DFT results

When the (100) surface of CaCo2P2 [P4/nmm] (15.4 Å film) is calculated with HISS, the electron work function is 3.83 eV.
When tetragonal VWFe$_{2}$(110) [P4/mmm] (7.8 Å slab) is calculated with GGA-PBEsol, the electron work function is 4.79 eV.
When hexagonal FeCo$_{4}$Pt(10$\bar{1}$0) [P6/mmm] (3.5 Å slab) is calculated with r²SCAN, the electron work function is 4.15 eV.
When tetragonal ScZrAl(110) [I4mm] (11.1 Å slab) is calculated with DFT-LDA, the electron work function is 3.82 eV.
We ran GGA-PBEsol on tetragonal SrNbIr(100) [P4/nmm] (11.3 Å slab) and found that its electron work function is 3.27 eV.
When the (100) surface of ScPt2Zn [I-4m2] (5.7 Å film) is calculated with SCAN+rVV10, the electron work function is 4.56 eV.
We ran HSE on tetragonal Mg$_{2}$LaZn$_{4}$(100) [I4/mmm] (3.5 Å slab) and found that its electron work function is 3.81 eV.
When the (11-20) surface of Na6AsBi [P-6m2] (7.9 Å film) is calculated with optPBE-vdW, the electron work function is 3.73 eV.
When a slab model of the (11$\bar{2}$0) surface of SrSn$_{2}$Ge$_{2}$ (approximately 10 Å thick, indexed in the unit cell of the ordered structure) is calculated with r²SCAN, the electron work function is 3.86 eV.
We ran mTASK on tetragonal ScAuAg(100) [P4/nmm] (3.5 Å slab) and found that its electron work function is 3.29 eV.
When the (110) surface of TaNi2Al3 [P4/mmm] (6.1 Å film) is calculated with vdW-DF3-opt2, the electron work function is 4.72 eV.
We ran GGA-PBEsol on a (10-10) film of Pt3GeBi5 (about 11 Å thick (on the ordered crystal's own axes)) and found that its electron work function is 4.26 eV.
When hexagonal ZrCu$_{2}$Ga(10$\bar{1}$0) [P6$_{3}$/mmc] (3.6 Å slab) is calculated with SG4, the electron work function is 3.64 eV.
We ran HSE on cubic Ta$_{4}$InSe$_{4}$S$_{4}$(001) [F$\bar{4}$3m] (15.6 Å slab) and found that its electron work function is 4.91 eV.
When the (101) surface of Ir5ZnAl4 [P4/mmm] (11.7 Å film) is calculated with GAM, the electron work function is 3.93 eV.
When trigonal Zr$_{4}$CN$_{3}$(10$\bar{1}$0) [P$\bar{3}$m1] (13.8 Å slab) is calculated with HSE, the electron work function is 3.13 eV.